Simulation summary

We ran DFT-r2SCAN on ordered Ba0.5Ca0.5F2 (space group P4/mmm, No. 123) (remark: without LO-TO splitting) and found that its top optical phonon is 367 cm-1.

We ran r²SCAN+rVV10 on RbDy2CuSe4 (space group Cmcm) (remark: without LO-TO splitting) and found that its top optical phonon is 212 cm-1.

When Li2TiGeO5 (space group P4/nmm, No. 129) is calculated with DFT-r2SCAN (remark: has imaginary modes; without LO-TO splitting), the top optical phonon is 863 cm-1.

When Ba3MnNb2O9 (space group P-3m1, No. 164) is calculated with r²SCAN+U (remark: without LO-TO splitting), the top optical phonon is 786 cm-1.

We ran DFT-r2SCAN on CuAu3 (space group Pm-3m, No. 221) (remark: without LO-TO splitting) and found that its top optical phonon is 157 cm-1.

When Y2Bi4S9 (space group P-3c1) is calculated with r²SCAN+rVV10 (remark: without LO-TO splitting), the top optical phonon is 320 cm-1.

When Cu2Al2Te3Se (space group C2, No. 5) is calculated with r²SCAN+rVV10 (remark: without LO-TO splitting), the top optical phonon is 343 cm-1.

When okayamalite (Ca2SiB2O7) is calculated with DFT-r2SCAN (remark: without LO-TO splitting), the top optical phonon is 1214 cm-1.

When LaAg2InF8 (space group P2/m) is calculated with DFT-r2SCAN (remark: has imaginary modes; without LO-TO splitting), the top optical phonon is 434 cm-1.

We ran DFT-r2SCAN on HfV2Ga4 (space group I4/mmm, No. 139) (remark: without LO-TO splitting) and found that its top optical phonon is 308 cm-1.

We ran DFT-r2SCAN on FrSbBrF3 (space group P-1) (remark: without LO-TO splitting) and found that its top optical phonon is 551 cm-1.

We ran r²SCAN+rVV10 on K2CdSb(SH)S3 (space group P-1, No. 2) (remark: without LO-TO splitting) and found that its top optical phonon is 2617 cm-1.

We ran r²SCAN+rVV10 on Li2SnSe3 (space group Cc, No. 9) (remark: without LO-TO splitting) and found that its top optical phonon is 391 cm-1.

We ran r²SCAN+rVV10 on CsGaBr4 (space group Pnma, No. 62) (remark: has imaginary modes; without LO-TO splitting) and found that its top optical phonon is 295 cm-1.

When YCuW2O8 (space group P2/c) is calculated with DFT-r2SCAN (remark: without LO-TO splitting), the top optical phonon is 884 cm-1.

When Y2MgZrO6 (space group P21/c, No. 14) is calculated with DFT-r2SCAN (remark: without LO-TO splitting), the top optical phonon is 684 cm-1.

We ran r²SCAN+rVV10 on In2SnSe5 (space group P1) (remark: without LO-TO splitting) and found that its top optical phonon is 258 cm-1.

When KNaAl2O(AsO4)2 (space group Pnma) is calculated with DFT-r2SCAN (remark: without LO-TO splitting), the top optical phonon is 966 cm-1.

We ran DFT-r2SCAN on Zn2In2F7 (space group C2/m) (remark: has imaginary modes; without LO-TO splitting) and found that its top optical phonon is 431 cm-1.

We ran r²SCAN+rVV10 on ordered Cd0.5Zn0.5Se (space group Pnma, No. 62) (remark: has imaginary modes; without LO-TO splitting) and found that its top optical phonon is 246 cm-1.

We ran DFT-r2SCAN on CaSnO3 (space group R-3c, No. 167) (remark: has imaginary modes; without LO-TO splitting) and found that its top optical phonon is 757 cm-1.

We ran DFT-r2SCAN on NaLuGeO4 (space group Pnma) (remark: without LO-TO splitting) and found that its top optical phonon is 845 cm-1.

We ran DFT-r2SCAN on LiTbP4O12 (space group C2/c, No. 15) (remark: without LO-TO splitting) and found that its top optical phonon is 1324 cm-1.

We ran DFT-r2SCAN on PbFCl-type ZrOS (remark: without LO-TO splitting) and found that its top optical phonon is 571 cm-1.